Calculated properties

An interstitial F atom in cubic diindium trioxide (charge 0, spin 1/2, about C1 symmetry, nucleus: In with 6 O at 2.16 to 2.26 Å and 1 F at 2.17 Å, 2.17 Å from the atom with the most spin) was studied in HSE (remark: the isotropic part lacks core polarization), where its smallest-magnitude principal value of the ¹¹⁵In hyperfine tensor equals -65.0 MHz, its ¹¹⁵In A-tensor principal component (middle in magnitude) equals -67.0 MHz and its A(¹¹⁵In) principal value (largest in magnitude) equals -69.4 MHz.